First-principles data

## USi3 [Pm-3m, #221]
PBEsol+SOC results
density of states within about 0.2 eV of the Fermi level: 0.893 states/eV per atom

## Pb2SeTe [P3m1, #156]
HSE06 results
energy of formation: -0.41 eV/atom